Compound & Case & Method & Remark & Shear DW energy (FK model) [eV/nm] & FK-model line energy of a tensile stacking boundary [eV/nm] & Domain wall width w_tensile (FK model) [nm] \\
\hline
two-quintuple-layer α-In2Se3 slab (tetrahedral sides away from the van der Waals gap) during interlayer slip from AbBcA-BaCcB to AbBcA-CbAaC & under a vertical pressure of 0.5 GPa, sites lettered from the bottom, anions in capitals & rev-vdW-DF2 & not checked against measurements; a layer's own planes slip at some shifts, so it may keep its form only by symmetry; sensitive to the choice of valence shells & 0.756 & 1.365 & 5.18 \\